First-principles data

At the PBEsol on HSE06 geometries level, a N substitutional on O (NO) in ferroelectric orthorhombic hafnium oxide (charge +2, spin 1/2, on the O site with 3 Hf at a mean 2.10 Å, about C1 symmetry, nucleus: Hf with 7 O at 2.03 to 2.42 Å, 3.22 Å from the atom with the most spin) (remark: the electron may be partly the host's own; the isotropic part lacks core polarization) shows an isotropic ¹⁷⁷Hf hyperfine coupling a of 20.8 MHz and an axial ¹⁷⁷Hf hyperfine coupling b (A∥ = a + 2b) of 2.57 MHz.